First-principles data

SevenNet-0 (machine-learned potential) predicts that In3Ga2P2As3 (space group R3m) (+1% biaxial strain in the (0001) plane) has an elastic strain energy of 1.526 meV atom⁻¹ and an average in-plane stress (tensile positive) of 0.932 GPa.

DFT (PBEsol) gives Pb4Se3Te (space group C2/m) (+0.75% biaxial strain in the (100) plane) an elastic strain energy of 0.676 meV atom⁻¹ and an average in-plane stress (tensile positive) of 0.502 GPa.

SevenNet-l3i5 (machine-learned potential) gives CoNi3Al8 (space group P4/mmm) a VRH shear modulus G of 27.32 GPa, a polycrystalline Young's modulus (Hill) of 75.53 GPa, a second-order elastic constant C11 of 147.1 GPa, a second-order elastic constant C12 of 85.56 GPa, a second-order elastic constant C13 of 88.78 GPa and a second-order elastic constant C33 of 140.9 GPa.

DFT (PBEsol) gives Sc3GaN4 (space group P-3m1) a cell volume per atom of 12.7 A^3/atom.

DFT (PBEsol) gives W2MoTaN4 (space group P3m1) (-1.2% uniaxial strain along [1-100]) a DOS within ~0.2 eV of EF of 0.317 states/eV per atom, an elastic strain energy of 2.543 meV atom⁻¹ and an axial stress under uniaxial loading (tensile positive) of -6.656 GPa.

DFT (PBEsol) predicts that CaIn2Sn (space group P4/mmm) (on the lattice of CaSnPb2) (remark: doubtful) has an average Fermi velocity of 6.869 10⁵ m/s.

WC predicts that CoPtPdNi (space group Cmmm) (+1.5% uniaxial strain along [001], other dimensions held) has a computed electronic band gap of 0.00 eV.

PBE+U gives NaMn5F12 (space group Cmmm) a lattice parameter a of 6.921 Å, a unit-cell parameter b of 7.072 Å and a c of 9.964 Å.

PBE+U gives Ag2Cr2MnO7 (space group P-421m) an E_f of -1.35 eV per atom.

PW91 gives a sheet of MoReSe4 (+1.5% biaxial strain in its plane) a work function Φ of 4.36 eV.

DFT (PBE) gives Ga5AlAs6 (space group R3) (+2.4% biaxial strain in the (0001) plane) a cell volume per atom of 24.9 A^3/atom.

HSE06@PBE predicts that BaSr3Si4N8 (space group Cm) (-1.5% biaxial strain in the (001) plane) has a computed Eg^dir of 4.106 eV.